First-principles data

DFT-r2SCAN run on tetragonal Sn₃SeTe₂ (I4/mmm, no. 139), at 2 GPa finished: mean atomic volume = 29.5 Å³ per atom
DFT-PBEsol run on Sr3Ca5Ni2S12 (R32), -0.8% biaxial strain in the (11-20) plane (remark: doubtful: the gap is so narrow that the bands may be inverted) finished: CBM effective mass = 0.52 mₑ
DFT-r2SCAN run on orthorhombic BeZn₃Se₂Te₂ (Pmm2, no. 25) finished: hole conductivity effective mass (directional harmonic mean) = 0.289 mₑ, median photon energy hν for optical transitions = 5.469 eV
vdW-DF2 run on monoclinic Zn₂LaAuTe₄ (P2/m, no. 10), at 2 GPa finished: density of states N(E) averaged over approximately EF ± 0.2 eV = 0.227 states/eV per atom
PBEsol+DMFT run on Cd6Co (R-3) finished: maximum dynamically screened moment of a d shell in the paramagnetic state = 0.584 μB, instantaneous d-shell moment (maximum over sites) = 1.413 μB, quasiparticle mass enhancement = 1.633
OFR2 run on trigonal Ce₂CN₂O₂ (P3̄m1, no. 164) finished: density of states N(E) averaged over approximately EF ± 0.2 eV = 0.607 states/eV per atom, spin polarisation near the Fermi level = 99.54 %, largest atomic spin magnetic moment = 0.878 μB
DFT-PBEsol run on HfZr2TiO8 (C222) finished: distance from O to its farthest first-shell neighbor = 2.166 Å
DFT-r2SCAN run on rhombohedral Ba₂PtNi₃ (R3̄m, no. 166), -2% uniaxial strain along [0001] finished: mean lateral strain ε_lat = 0.781 %